Computed values

r2SCAN run on Gd2WO6 in P2_12_12_1, no. 19, cobalt interstitial finished: binding energy (BE) of one additional Co atom = -2.61 eV, relaxation volume Ω_rel of an interstitial cobalt atom = 5.6 Å³, change in total magnetic moment of the cell on adding one Co atom = 1 μB